Relaxed structures from a DFT study of these cases:
- an O vacancy with added H near the interface of monoclinic HfO2(001) on amorphous SiO2
- an O vacancy near the interface of monoclinic HfO2(001) on amorphous SiO2

They can include metastable forms and reference structures, such as a clean host or a free molecule. Learned potentials proposed many of the starting structures, and made any amorphous part.

A periodic cell (HHf50O177Si39, charge +3), relaxed in r2SCAN:
267
Lattice="11.4649 0 0 0.1224 11.5557 0 0 0 26.6217" pbc="T T T"
O 0.529 4.096 0.03
O 10.477 1.856 0.073
O 2.892 8.658 0.095
O 7.936 8.863 0.103
O 3.435 11.333 0.095
O 1.203 6.745 0.225
O 6.096 4.176 0.292
O 2.767 2.308 0.495
O 9.643 5.305 0.547
O 0.591 9.32 0.497
O 7.441 0.281 0.588
Hf 5.675 11.41 0.605
O 5.496 7.02 0.716
Hf 3.584 6.794 0.876
Hf 9.994 9.034 0.937
Hf 0.764 2.257 1.184
Hf 7.718 4.531 1.199
Hf 4.676 3.202 1.346
Hf 9.114 0.813 1.352
Hf 2.39 10.112 1.537
Hf 0.125 5.6 1.555
Hf 6.816 8.034 1.655
O 1.176 0.331 1.773
O 8.274 2.723 1.789
O 3.59 4.944 1.765
O 5.814 9.758 1.882
O 10.631 7.381 2.008
O 5.443 1.483 2.36
O 10.111 10.722 2.385
O 0.891 3.794 2.528
O 7.734 6.196 2.457
O 3.27 8.361 2.594
O 10.792 1.775 2.719
O 8.601 8.697 2.715
O 6.273 4.065 2.815
O 3.812 10.977 2.812
O 1.616 6.284 2.874
O 8.109 0.579 3.247
O 3.488 2.868 3.197
O 10.301 5.136 3.229
O 1.212 9.745 3.263
O 5.853 7.599 3.481
Hf 0.193 0.018 3.615
Hf 7.12 2.316 3.624
Hf 2.602 4.646 3.673
Hf 9.486 6.985 3.668
Hf 4.808 9.369 3.734
Hf 3.949 1.088 3.991
Hf 8.653 10.336 4.043
Hf 10.831 3.378 4.112
Hf 6.294 5.72 4.14
Hf 1.761 7.954 4.116
O 1.915 0.8 4.423
O 8.825 3.049 4.507
O 4.3 5.395 4.526
O 6.633 10.053 4.452
O 11.215 7.566 4.585
O 5.84 1.338 5.028
O 10.511 10.571 5.031
O 1.271 3.667 5.097
O 8.19 5.946 5.115
O 3.642 8.267 5.229
O 11.123 1.494 5.321
O 6.57 3.817 5.386
O 8.931 8.395 5.373
O 4.347 10.743 5.38
O 2.05 6.111 5.456
O 3.571 2.132 5.865
O 1.348 9.044 5.912
O 8.246 11.366 5.885
O 10.462 4.416 5.955
O 5.936 6.661 6.056
Hf 1.573 1.787 6.239
Hf 6.266 11.023 6.234
Hf 8.459 4.068 6.315
Hf 10.84 8.629 6.308
Hf 3.918 6.384 6.377
Hf 9.864 0.456 6.643
Hf 5.296 2.798 6.666
Hf 7.712 7.343 6.73
Hf 0.736 5.086 6.762
Hf 3.079 9.689 6.755
O 8.942 2.256 7.142
O 6.754 9.172 7.086
O 2.168 11.516 7.098
O 4.402 4.591 7.213
O 11.31 6.898 7.281
O 10.845 10.317 7.618
O 6.188 1.114 7.651
O 1.623 3.388 7.722
O 8.53 5.685 7.776
O 0.05 1.335 7.919
O 3.977 7.971 7.942
O 7.002 3.635 8.009
O 4.793 10.562 7.987
O 2.398 5.914 8.057
O 9.309 8.205 8.051
O 8.793 0.074 8.504
O 4.158 2.418 8.484
O 1.879 9.315 8.477
O 11.098 4.726 8.624
O 6.558 7 8.737
Hf 5.757 8.838 8.815
Hf 0.933 11.142 8.773
Hf 7.911 1.866 8.89
Hf 3.302 4.257 8.974
Hf 10.134 6.503 9.063
Hf 4.731 0.704 9.205
Hf 9.361 9.848 9.338
Hf 0.141 2.935 9.356
Hf 7.056 5.161 9.438
Hf 2.276 7.561 9.388
O 7.393 9.546 9.742
O 2.87 11.512 9.743
O 9.64 2.407 9.871
O 5.099 4.727 9.971
O 0.46 7.071 9.967
H 3.019 10.594 10.033
O 6.516 0.721 10.249
O 11.248 10.119 10.178
O 2.027 3.225 10.33
O 8.893 5.325 10.408
O 0.516 0.978 10.486
O 7.303 3.189 10.551
O 2.961 5.738 10.657
O 5.058 9.608 10.68
O 9.675 7.851 10.776
O 4.272 1.611 11.022
O 2.349 8.732 11.064
O 8.967 10.909 11.155
O 11.237 3.858 11.257
Hf 2.273 1.236 11.587
Hf 9.193 3.563 11.601
O 6.657 6.091 11.588
Hf 7.079 10.335 11.646
Hf 6.128 2.067 11.824
Hf 4.758 5.576 11.82
Hf 11.511 8.155 11.787
Hf 10.762 11.506 11.8
Hf 1.526 4.59 12.053
Hf 3.845 9.446 12.244
Hf 8.402 6.936 12.444
O 3.07 11.184 12.36
O 7.609 8.709 12.457
O 5.011 3.712 12.629
O 1.48 6.82 12.594
O 11.049 9.807 12.685
O 9.649 1.612 12.781
O 7.231 0.596 12.886
O 2.515 2.83 12.887
O 4.086 7.466 12.904
O 7.597 2.997 13.045
O 0.726 0.607 13.088
O 9.341 4.878 13.104
O 5.518 10.458 13.134
O 10.493 7 13.202
O 3.224 5.233 13.355
O 4.742 1.464 13.617
Si 2.749 6.767 13.602
Si 8.27 1.647 13.665
Si 3.951 2.95 13.657
O 0.452 4.705 13.659
Si 10.566 5.503 13.993
O 1.707 9.745 14.184
Si 5.216 11.528 14.327
O 8.109 6.853 14.4
Si 0.917 11.229 14.415
O 10.895 10.968 15.027
O 2.421 7.382 15.051
O 4.022 10.82 15.11
O 3.837 3.342 15.16
O 8.25 1.635 15.28
O 6.184 0.246 15.443
Si 1.657 8.746 15.511
O 9.011 9.086 15.486
O 1.665 0.39 15.588
O 10.412 5.323 15.579
Si 8.273 7.649 15.792
O 0.097 8.556 15.827
Si 10.409 9.716 15.97
Si 6.949 1.391 16.289
Si 2.963 11.076 16.312
O 6.062 2.753 16.418
O 6.81 7.862 16.402
Si 4.648 3.562 16.546
O 4.782 5.16 16.691
O 2.401 9.586 16.686
O 9.101 6.914 16.995
Si 10.299 5.835 17.125
O 3.494 0.334 17.516
O 10.326 10.246 17.467
O 3.642 2.982 17.645
O 0.223 6.537 17.563
O 4.613 7.707 17.627
O 7.244 0.789 17.747
Si 6.121 8.321 17.781
O 6.35 9.912 17.843
Si 4.259 6.138 17.896
O 2.685 5.963 18.113
O 10.044 4.684 18.264
Si 3.145 1.659 18.414
O 1.562 1.658 18.68
Si 7.085 11.052 18.736
Si 1.27 6.332 18.783
Si 10.138 10.533 19.044
O 5.095 5.622 19.176
O 6.706 7.698 19.168
O 8.538 10.632 19.325
O 10.809 0.329 19.405
O 1.412 7.681 19.637
O 4.025 1.625 19.738
Si 10.766 4.35 19.72
O 0.716 5.142 19.722
Si 0.44 1.428 19.841
O 10.818 9.332 19.889
O 6.021 11.313 19.918
O 11.07 2.794 19.977
Si 6.216 6.414 20.027
O 7.47 5.463 20.329
Si 0.791 8.882 20.495
O 1.881 10.093 20.466
Si 4.885 0.707 20.741
O 9.865 4.826 20.98
O 1.244 0.971 21.194
O 5.491 6.789 21.438
O 5.897 1.659 21.548
Si 8.385 4.992 21.577
Si 2.247 11.205 21.602
O 3.86 11.484 21.616
O 5.252 4.159 21.944
O 0.577 8.454 22.049
O 7.784 3.575 22.153
Si 6.284 2.979 22.366
Si 5.052 5.665 22.515
O 8.334 6.151 22.739
O 1.729 10.593 23.038
O 3.554 5.795 23.05
Si 0.762 9.313 23.402
O 5.995 5.797 23.831
O 6.068 2.496 23.913
Si 7.386 6.563 24.001
O 10.792 9.787 23.965
O 10.128 0.693 24.3
O 1.687 4.732 24.339
O 7.118 8.132 24.259
O 11.25 2.986 24.385
Si 3.214 5.176 24.51
O 8.282 10.398 24.476
O 3.526 1.417 24.57
O 1.349 8.379 24.592
O 10.673 5.492 24.753
Si 9.811 10.759 24.773
Si 4.797 2.432 24.875
O 4.099 3.878 24.936
Si 0.32 4.367 25.034
Si 11.084 1.614 25.169
Si 7.277 9.397 25.261
O 8.103 5.999 25.363
O 1.112 1.074 25.673
O 3.469 6.233 25.66
O 5.939 10.183 25.688
Si 9.661 6.201 25.78
Si 2.748 1.095 25.955
O 10.126 7.71 26.014
Si 1.392 8.222 26.184
O 5.197 1.829 26.358
O 9.965 10.781 26.405

A periodic cell (HHf50O177Si39, charge +3), relaxed in r2SCAN:
267
Lattice="11.4649 0 0 0.1224 11.5557 0 0 0 26.6217" pbc="T T T"
O 0.526 4.1 0.031
O 10.475 1.861 0.071
O 2.888 8.665 0.093
O 7.933 8.87 0.104
O 3.435 11.337 0.101
O 1.201 6.748 0.221
O 6.092 4.184 0.288
O 2.765 2.311 0.501
O 9.64 5.31 0.547
O 0.589 9.322 0.502
O 7.443 0.283 0.59
Hf 5.676 11.418 0.608
O 5.493 7.024 0.721
Hf 3.58 6.8 0.875
Hf 9.991 9.039 0.939
Hf 0.762 2.26 1.185
Hf 7.715 4.537 1.197
Hf 9.114 0.819 1.354
Hf 4.676 3.21 1.35
Hf 2.389 10.116 1.542
Hf 0.123 5.605 1.556
Hf 6.812 8.043 1.658
O 1.169 0.332 1.77
O 8.27 2.728 1.784
O 3.581 4.948 1.759
O 5.806 9.765 1.88
O 10.627 7.386 2.006
O 5.441 1.484 2.36
O 10.11 10.726 2.387
O 0.891 3.797 2.528
O 7.731 6.202 2.456
O 3.267 8.367 2.593
O 10.788 1.781 2.717
O 8.599 8.704 2.717
O 6.27 4.07 2.81
O 3.805 10.983 2.824
O 1.612 6.292 2.873
O 3.502 2.883 3.21
O 10.303 5.143 3.231
O 8.112 0.587 3.251
O 1.216 9.755 3.279
O 5.857 7.611 3.484
Hf 0.189 0.026 3.617
Hf 7.116 2.32 3.622
Hf 2.598 4.654 3.674
Hf 9.485 6.992 3.67
Hf 4.807 9.377 3.741
Hf 3.946 1.095 3.996
Hf 8.651 10.342 4.05
Hf 10.829 3.382 4.111
Hf 6.295 5.726 4.137
Hf 1.755 7.958 4.121
O 1.907 0.835 4.403
O 6.629 10.074 4.448
O 8.821 3.058 4.502
O 4.298 5.413 4.513
O 11.21 7.577 4.585
O 5.839 1.351 5.027
O 10.515 10.573 5.038
O 1.267 3.673 5.097
O 8.192 5.951 5.114
O 3.64 8.28 5.226
O 11.111 1.497 5.322
O 6.567 3.832 5.38
O 8.928 8.403 5.375
O 4.349 10.75 5.398
O 2.046 6.113 5.453
O 3.564 2.12 5.885
O 1.35 9.006 5.943
O 8.248 11.362 5.897
O 10.459 4.413 5.957
O 5.937 6.666 6.051
Hf 1.56 1.789 6.236
Hf 6.267 11.028 6.246
Hf 8.457 4.065 6.312
Hf 10.835 8.642 6.319
Hf 3.916 6.401 6.367
Hf 9.871 0.449 6.658
Hf 5.291 2.816 6.659
Hf 7.713 7.345 6.726
Hf 0.729 5.095 6.758
Hf 3.077 9.695 6.766
O 2.108 11.48 7.025
O 8.917 2.246 7.139
O 6.747 9.172 7.075
O 4.383 4.614 7.202
O 11.293 6.901 7.285
O 6.155 1.119 7.645
O 10.836 10.312 7.633
O 1.612 3.399 7.724
O 8.531 5.681 7.774
O 0.046 1.341 7.921
O 3.977 7.953 7.941
O 6.988 3.642 7.998
O 4.773 10.551 8.031
O 2.377 5.927 8.064
O 9.297 8.208 8.065
O 8.781 0.079 8.523
O 4.198 2.497 8.487
O 1.912 9.336 8.529
O 11.079 4.733 8.617
O 6.572 6.996 8.725
Hf 5.753 8.82 8.808
Hf 0.995 11.174 8.809
Hf 7.86 1.851 8.876
Hf 3.283 4.278 8.964
Hf 10.123 6.506 9.064
Hf 4.62 0.739 9.195
Hf 0.089 2.937 9.333
Hf 9.38 9.857 9.34
Hf 7.047 5.157 9.424
Hf 2.278 7.565 9.391
O 2.65 0.3 9.602
O 7.387 9.566 9.734
O 9.587 2.453 9.838
O 5.087 4.764 9.957
O 0.458 7.051 9.97
O 11.263 10.146 10.189
O 6.443 0.672 10.267
O 1.988 3.212 10.328
O 8.869 5.323 10.418
O 0.399 1.035 10.526
O 7.254 3.168 10.544
O 2.937 5.696 10.69
O 5.073 9.306 10.749
O 9.68 7.842 10.798
H 2.894 10.84 10.896
O 4.241 1.645 11.044
O 2.319 8.572 11.155
O 8.976 10.876 11.189
O 11.207 3.868 11.252
Hf 2.208 1.365 11.469
Hf 9.162 3.561 11.588
O 6.648 6.08 11.611
Hf 7.077 10.313 11.635
Hf 6.107 2.031 11.822
Hf 4.758 5.542 11.824
Hf 11.541 8.098 11.805
Hf 10.773 11.462 11.838
O 2.923 10.995 11.878
Hf 1.48 4.593 12.068
Hf 3.873 9.27 12.266
Hf 8.402 6.932 12.445
O 7.583 8.701 12.49
O 5.017 3.696 12.642
O 1.476 6.743 12.68
O 11.113 9.755 12.699
O 9.658 1.57 12.795
O 7.211 0.559 12.904
O 2.482 2.847 12.874
O 7.596 2.956 13.028
O 4.096 7.374 12.982
O 0.846 0.573 13.068
O 9.302 4.86 13.114
O 5.407 10.504 13.067
O 10.495 6.957 13.204
O 3.223 5.155 13.41
O 4.663 1.453 13.593
Si 8.27 1.612 13.659
Si 3.912 2.978 13.653
O 0.407 4.64 13.681
Si 2.747 6.679 13.679
Si 10.534 5.465 14.007
O 1.782 9.744 14.186
Si 5.19 11.551 14.309
O 8.141 6.862 14.412
Si 0.964 11.223 14.412
O 10.92 10.974 14.976
O 2.439 7.36 15.102
O 4.003 10.835 15.093
O 3.807 3.28 15.18
O 8.248 1.612 15.276
O 6.164 0.249 15.421
Si 1.694 8.747 15.525
O 9.035 9.107 15.492
O 1.661 0.379 15.622
O 10.39 5.306 15.597
Si 8.303 7.666 15.797
O 0.128 8.585 15.817
Si 10.437 9.743 15.954
Si 6.941 1.384 16.276
Si 2.978 11.079 16.331
O 6.063 2.751 16.401
O 6.836 7.872 16.402
Si 4.643 3.548 16.541
O 4.765 5.152 16.654
O 2.438 9.581 16.702
O 9.136 6.946 17.007
Si 10.312 5.841 17.135
O 10.376 10.304 17.442
O 3.525 0.341 17.52
O 0.253 6.528 17.548
O 4.63 7.692 17.612
O 7.227 0.782 17.735
O 3.664 2.988 17.674
Si 6.133 8.315 17.779
O 6.342 9.909 17.845
Si 4.277 6.123 17.88
O 2.707 5.955 18.129
O 10.052 4.704 18.286
Si 3.166 1.659 18.431
O 1.583 1.646 18.688
Si 7.089 11.047 18.73
Si 1.289 6.339 18.783
Si 10.159 10.552 19.026
O 5.14 5.595 19.136
O 6.717 7.693 19.166
O 8.555 10.629 19.288
O 10.814 0.347 19.424
O 1.432 7.699 19.619
Si 10.781 4.365 19.738
O 0.725 5.168 19.738
O 4.045 1.617 19.754
Si 0.459 1.436 19.853
O 10.838 9.341 19.857
O 6.043 11.307 19.927
O 11.103 2.81 19.982
Si 6.231 6.4 20.016
O 7.49 5.462 20.334
Si 0.805 8.895 20.483
O 1.894 10.106 20.463
Si 4.907 0.699 20.756
O 9.879 4.825 21.002
O 1.264 0.98 21.204
O 5.479 6.772 21.412
O 5.922 1.652 21.558
Si 8.396 4.996 21.591
Si 2.263 11.209 21.61
O 3.878 11.478 21.628
O 5.256 4.149 21.941
O 0.581 8.466 22.035
O 7.791 3.581 22.169
Si 6.293 2.978 22.375
Si 5.05 5.658 22.505
O 8.339 6.163 22.744
O 3.554 5.79 23.043
O 1.738 10.592 23.039
Si 0.763 9.316 23.397
O 5.996 5.803 23.817
O 6.069 2.499 23.92
Si 7.384 6.571 24.002
O 10.792 9.794 23.953
O 10.13 0.697 24.299
O 1.684 4.743 24.341
O 7.112 8.138 24.261
O 11.252 2.99 24.385
Si 3.213 5.183 24.509
O 8.284 10.401 24.474
O 3.526 1.421 24.575
O 1.342 8.381 24.59
O 10.668 5.494 24.753
Si 9.813 10.762 24.771
Si 4.795 2.438 24.88
O 4.097 3.883 24.933
Si 0.319 4.373 25.035
Si 11.085 1.618 25.169
Si 7.275 9.405 25.262
O 8.098 6.004 25.365
O 1.113 1.079 25.674
O 3.473 6.243 25.654
O 5.939 10.194 25.686
Si 9.658 6.207 25.781
Si 2.748 1.099 25.961
O 10.122 7.716 26.012
Si 1.389 8.227 26.183
O 5.196 1.836 26.362
O 9.968 10.783 26.402

A periodic cell (HHf50O177Si39, charge +3), relaxed in r2SCAN:
267
Lattice="11.4649 0 0 0.1224 11.5557 0 0 0 26.6217" pbc="T T T"
O 0.523 4.12 0.03
O 10.472 1.879 0.068
O 2.886 8.686 0.078
O 7.932 8.89 0.1
O 3.435 11.357 0.103
O 1.203 6.768 0.226
O 6.084 4.202 0.288
O 2.759 2.331 0.496
O 0.587 9.341 0.498
O 7.442 0.309 0.575
O 9.637 5.327 0.553
Hf 5.677 11.438 0.597
O 5.493 7.046 0.712
Hf 3.579 6.822 0.868
Hf 9.987 9.06 0.936
Hf 0.757 2.283 1.184
Hf 7.706 4.558 1.196
Hf 9.108 0.843 1.35
Hf 4.668 3.228 1.347
Hf 2.387 10.133 1.535
Hf 0.119 5.626 1.557
Hf 6.807 8.066 1.654
O 1.169 0.356 1.771
O 8.267 2.751 1.783
O 3.573 4.969 1.754
O 5.804 9.791 1.875
O 10.624 7.408 2.006
O 5.434 1.504 2.356
O 10.104 10.75 2.38
O 0.884 3.819 2.527
O 7.725 6.223 2.456
O 3.258 8.39 2.571
O 10.784 1.804 2.717
O 8.593 8.725 2.715
O 6.265 4.089 2.811
O 3.795 11.001 2.835
O 1.605 6.311 2.879
O 8.101 0.608 3.24
O 3.491 2.899 3.206
O 10.301 5.168 3.237
O 1.207 9.777 3.271
O 5.847 7.633 3.473
Hf 0.187 0.051 3.613
Hf 7.11 2.342 3.624
Hf 2.592 4.672 3.672
Hf 9.48 7.017 3.673
Hf 4.803 9.4 3.737
Hf 3.943 1.118 3.998
Hf 8.642 10.367 4.043
Hf 10.825 3.406 4.114
Hf 6.291 5.751 4.134
Hf 1.745 7.985 4.109
O 1.902 0.849 4.416
O 8.817 3.081 4.506
O 4.291 5.435 4.5
O 6.622 10.091 4.454
O 11.202 7.61 4.583
O 5.829 1.381 5.025
O 10.506 10.6 5.03
O 1.263 3.696 5.098
O 8.191 5.973 5.116
O 3.616 8.311 5.184
O 11.105 1.521 5.32
O 6.562 3.863 5.386
O 8.92 8.429 5.381
O 4.355 10.77 5.417
O 2.034 6.139 5.464
O 3.556 2.149 5.886
O 1.338 9.04 5.945
O 8.242 11.399 5.879
O 10.462 4.433 5.966
O 5.93 6.7 6.035
Hf 1.553 1.817 6.24
Hf 8.456 4.094 6.317
Hf 10.826 8.674 6.316
Hf 6.272 11.042 6.26
Hf 3.903 6.433 6.352
Hf 9.866 0.473 6.649
Hf 5.277 2.85 6.658
Hf 7.706 7.362 6.733
Hf 0.722 5.137 6.77
Hf 3.068 9.717 6.751
O 2.112 11.512 7.045
O 8.914 2.269 7.144
O 6.75 9.197 7.1
O 4.36 4.653 7.202
O 11.253 6.929 7.274
O 6.136 1.153 7.638
O 10.812 10.342 7.628
O 1.611 3.447 7.727
O 8.539 5.702 7.783
O 3.958 7.998 7.822
O 0.047 1.365 7.915
O 6.981 3.669 8.003
O 2.381 6.02 8.121
O 9.263 8.239 8.092
O 4.769 10.569 8.075
O 8.699 0.073 8.487
O 4.188 2.544 8.495
O 11.085 4.769 8.632
O 1.94 9.361 8.559
O 6.564 7.001 8.691
Hf 5.685 8.788 8.803
Hf 1.006 11.189 8.819
Hf 7.846 1.88 8.872
Hf 3.278 4.338 8.976
Hf 10.167 6.554 9.082
Hf 4.609 0.781 9.192
Hf 0.093 2.965 9.322
Hf 9.315 9.891 9.325
Hf 7.062 5.184 9.425
Hf 2.416 7.664 9.488
O 2.65 0.311 9.648
O 9.586 2.46 9.832
O 7.196 9.571 9.896
O 5.089 4.818 9.971
O 0.507 7.129 9.965
O 11.173 10.203 10.143
O 6.447 0.72 10.267
O 1.996 3.237 10.324
O 8.88 5.343 10.429
O 0.38 1.059 10.496
O 7.264 3.211 10.541
O 4.415 8.603 10.483
O 2.936 5.731 10.728
O 9.653 7.841 10.8
O 4.265 1.66 11.056
O 8.966 10.979 11.132
O 11.218 3.877 11.252
O 1.967 8.815 11.29
Hf 2.188 1.343 11.407
Hf 9.182 3.591 11.574
O 6.652 6.122 11.646
Hf 6.143 2.072 11.816
Hf 4.756 5.591 11.841
Hf 11.481 8.108 11.826
Hf 7.217 10.346 11.767
Hf 10.764 11.493 11.813
H 4.006 0.061 12.147
Hf 1.502 4.584 12.082
Hf 3.633 9.235 12.179
O 3.239 11.238 12.211
Hf 8.411 6.913 12.491
O 5.016 3.705 12.634
O 7.729 8.741 12.602
O 1.459 6.737 12.676
O 10.986 9.78 12.688
O 9.687 1.593 12.818
O 7.248 0.597 12.938
O 2.504 2.812 12.855
O 0.859 0.485 12.984
O 7.624 2.988 13.025
O 4.019 7.443 13.038
O 5.456 10.455 12.961
O 9.325 4.858 13.128
O 10.494 6.954 13.259
O 3.231 5.172 13.41
O 4.75 1.425 13.602
Si 3.935 2.924 13.63
Si 8.303 1.66 13.682
O 0.424 4.627 13.697
Si 2.706 6.671 13.707
Si 10.554 5.453 14.032
O 1.771 9.665 14.141
Si 5.262 11.475 14.268
O 8.133 6.828 14.45
Si 0.99 11.17 14.355
O 10.968 10.97 14.984
O 3.797 3.252 15.15
O 4.086 10.738 15.055
O 2.375 7.292 15.151
O 8.253 1.642 15.295
O 6.233 0.169 15.39
O 1.753 0.35 15.5
Si 1.68 8.71 15.528
O 9.042 9.107 15.489
O 10.399 5.285 15.62
Si 8.315 7.664 15.813
O 0.12 8.584 15.843
Si 10.44 9.752 15.957
Si 6.939 1.342 16.269
Si 3.035 11.045 16.259
O 6.02 2.681 16.387
O 6.849 7.876 16.413
Si 4.615 3.508 16.522
O 4.756 5.109 16.65
O 2.45 9.574 16.662
O 9.16 6.956 17.021
Si 10.325 5.84 17.152
O 10.359 10.332 17.435
O 3.55 0.326 17.45
O 3.62 2.963 17.649
O 0.275 6.515 17.558
O 4.633 7.657 17.602
O 7.222 0.751 17.731
Si 6.125 8.302 17.782
Si 4.288 6.087 17.88
O 6.307 9.898 17.856
O 2.723 5.922 18.158
O 10.055 4.71 18.306
Si 3.155 1.613 18.392
O 1.573 1.564 18.659
Si 7.08 11.023 18.735
Si 1.305 6.328 18.799
Si 10.149 10.54 19.026
O 5.172 5.567 19.125
O 6.718 7.688 19.166
O 8.544 10.595 19.289
O 10.788 0.335 19.452
O 1.454 7.695 19.623
O 4.041 1.571 19.709
Si 0.457 1.414 19.843
Si 10.79 4.359 19.751
O 0.727 5.172 19.763
O 10.846 9.32 19.829
O 6.053 11.292 19.946
O 11.127 2.804 19.958
Si 6.242 6.391 20.013
O 7.509 5.468 20.342
Si 0.81 8.89 20.476
O 1.892 10.107 20.458
Si 4.901 0.691 20.745
O 9.887 4.797 21.022
O 1.267 0.979 21.198
O 5.477 6.773 21.399
O 5.899 1.668 21.537
Si 8.402 4.989 21.602
Si 2.262 11.208 21.607
O 3.876 11.479 21.628
O 5.249 4.16 21.938
O 0.571 8.471 22.028
O 7.781 3.578 22.17
Si 6.28 2.983 22.367
Si 5.047 5.669 22.501
O 8.345 6.157 22.754
O 3.551 5.808 23.037
O 1.736 10.592 23.035
Si 0.754 9.321 23.391
O 5.993 5.817 23.812
O 6.055 2.5 23.91
O 10.785 9.808 23.944
Si 7.383 6.578 24.004
O 10.128 0.714 24.294
O 1.676 4.771 24.337
O 7.118 8.148 24.258
O 11.258 3.004 24.383
Si 3.208 5.202 24.503
O 8.281 10.417 24.467
O 3.515 1.434 24.573
O 1.328 8.385 24.585
O 10.657 5.505 24.754
Si 9.81 10.778 24.764
Si 4.783 2.452 24.873
O 4.088 3.898 24.922
Si 0.315 4.39 25.034
Si 11.083 1.633 25.167
Si 7.275 9.419 25.256
O 8.09 6.016 25.374
O 3.473 6.261 25.648
O 1.107 1.087 25.674
O 5.937 10.208 25.678
Si 9.652 6.221 25.785
Si 2.741 1.115 25.961
O 10.119 7.73 26.013
Si 1.385 8.243 26.179
O 5.188 1.855 26.356
O 9.966 10.799 26.395
